Simulation summary

According to DFT-HSE06, V$_3$WS$_4$Se$_4$ (P$\bar{6}$m2) has a total magnetic moment per atom of 0.2 μB per atom.

At the r2SCAN+D3(BJ) level, YSc$_2$InN$_4$ (I4/mmm) shows a K$_0$ of 196 GPa.

At the MACE-MPA-0 (machine-learned potential) level, Y2HfSiO7 (Cm) shows a lowest zone-center optical phonon frequency (negative if imaginary) of 89.54 1/cm.

According to GLLB-SC, 14H-silicon carbide has a calculated direct gap E$_g$,dir of 4.176 eV. As measured, SiC (3C, F-43m) has a smallest direct gap of 6.0 eV (298 K).

At the optB86b-vdW level, ordered Hf$_{0.25}$Ti$_{0.75}$Si (Pm) ((001) in-plane biaxial strain of +2%, no out-of-plane cell relaxation) shows an electronic density of states near the Fermi level (within about 0.2 eV) of 0.316 states/eV per atom.

According to WC, MoAg (Cmmm) has an electronic density of states near the Fermi level (within about 0.2 eV) of 0.693 states/eV per atom and an average Fermi velocity of 5.623 10⁵ m/s.

According to DFT-PBE, ZrPbGeSiO$_8$ (P2) (remark: doubtful) has a direction-averaged hole mass m$_h$ (harmonic mean) of 1.383 mₑ.

At the DFT (LDA) level, ordered Ga$_{0.5}$In$_{0.5}$YN$_2$ (P2/m) (remark: without LO-TO splitting) shows a highest optical phonon frequency at Γ of 612 1/cm.

According to GFN1-xTB (tight binding), PbGe$_9$ (Imm2) has a volume per atom of 26 Å3/atom.

At the r2SCAN+rVV10 level, InGaSe2 (P4/ncc) shows an electronic density of states near the Fermi level (within about 0.4 eV) of 0.115 states/eV per atom.

According to PET-MAD-S 1.6 (machine-learned potential), AgCuIn4 (I422) (+3% uniaxial strain along [001], other dimensions held) (remark: without LO-TO splitting) has a highest optical phonon frequency at Γ of 152 1/cm.

According to PET-MAD-S 1.6 (machine-learned potential), Mg$_{10}$TlGa (C2) has a ΔH$_f$ of 0.0 eV per atom.

At the PBEsol+D3 level, In2NAs (P-4m2) shows a volume per atom of 21 Å3/atom.

At the DFT-PBEsol level, VCr2Ta3C6 (P3) shows a calculated energy gap of 0.0 eV.

At the DFT-PBE level, ordered Ge$_{0.2}$Si$_{0.8}$ (R3m) ([0001] axis strained by +2%, remaining dimensions unchanged) shows a calculated direct gap E$_g$,dir of 1.246 eV.

At the DFT-PBE level, ordered WVGe$_{1.5}$Si$_{2.5}$ (Pm) (remark: doubtful: it includes the strain energy of another functional's geometry) shows a ΔH$_f$ of -0.2 eV per atom.